Formula	Case	Theory	Remark	Result
non-crystalline In–Ga–Zn oxide with [In]:[Ga]:[Zn] = 2:1:3	interstitial H (charge 0; as H on metal; nearest metals Zn at 1.7 Å, In at 2.0 Å, Zn at 2.8 Å, Zn at 2.9 Å and Zn at 3.0 Å)	HSE06 hybrid DFT	not checked against measurements; a learned potential made the glass; the structure isn't a minimum in HSE06	formation energy of this charge state above the mean of its two neighbours, positive if never stable, hydride only at -1 2.05 eV
amorphous In-Ga-Zn oxide (In:Ga:Zn = 5:1:3)	O vacancy with one H 2.4 Å away (charge 0; as H on metal; the missing O was bonded to 2 In, 1 Ga and 1 Zn; the metals nearest to the vacant site are In at 2.0 Å, In at 2.0 Å, In at 2.6 Å, In at 3.3 Å and Ga at 3.5 Å)	HSE06 hybrid DFT	not checked against measurements; a learned potential made the glass; the structure isn't a minimum in HSE06; it may ionize in a larger cell	E(q) − [E(q+1) + E(q−1)]/2 (positive means charge state q is never stable) 1.52 eV
amorphous oxide of In and Ga in the atomic ratio 1:5	interstitial H (charge 0; as H on metal; nearest metals Ga at 2.2 Å, In at 2.8 Å, Ga at 2.8 Å, Ga at 3.0 Å and Ga at 3.1 Å)	HSE06 hybrid DFT	not checked against measurements; a learned potential made the glass; the structure isn't a minimum in HSE06	formation energy of this charge state above the mean of its two neighbours, positive if never stable, hydride only at -1 1.88 eV
non-crystalline InGaZnO$_4$ formed by cooling at 3 kelvin per picosecond	O vacancy holding one H (charge 0; as H on metal; the missing O was bonded to 2 In and 1 Zn; nearest metals In at 1.9 Å, In at 2.1 Å, Zn at 2.1 Å, Ga at 3.3 Å and Zn at 3.4 Å)	HSE06 hybrid DFT	not checked against measurements; a learned potential made the glass; it may ionize in a larger cell	E(q) − [E(q+1) + E(q−1)]/2 (positive means charge state q is never stable) 0.51 eV
non-crystalline In–Ga–Zn oxide with [In]:[Ga]:[Zn] = 1:4:1	O vacancy with one H 3.7 Å away (charge 0; as H on metal; the missing O was bonded to 3 Ga; the metals nearest to the vacant site are Ga at 1.5 Å, Zn at 2.1 Å, Ga at 2.6 Å, Ga at 3.1 Å and In at 4.0 Å)	HSE06 hybrid DFT	not checked against measurements; a learned potential made the glass; a separate and much higher structure than the next lower charge's	E(q) − [E(q+1) + E(q−1)]/2 (positive means charge state q is never stable) 1.72 eV
non-crystalline In–Ga–Zn oxide with [In]:[Ga]:[Zn] = 1:1:4	O vacancy holding one H (charge 0; as H on metal; the missing O was bonded to 1 In and 2 Zn; nearest metals Zn at 1.6 Å, In at 2.1 Å, In at 2.5 Å, Ga at 3.0 Å and Zn at 3.0 Å)	HSE06 hybrid DFT	not checked against measurements; a learned potential made the glass; a separate and much higher structure than the next lower charge's	E(q) − [E(q+1) + E(q−1)]/2 (positive means charge state q is never stable) 2.13 eV
non-crystalline In–Ga–Zn oxide with [In]:[Ga]:[Zn] = 3:2:1	O vacancy (charge +1; the missing O was bonded to 2 In and 2 Ga; nearest metals In at 2.1 Å, Ga at 2.3 Å, In at 2.3 Å, Ga at 2.4 Å and In at 3.0 Å)	HSE06 hybrid DFT	not checked against measurements; a learned potential made the glass; it may ionize in a larger cell	E(q) − [E(q+1) + E(q−1)]/2 (positive means charge state q is never stable) 0.33 eV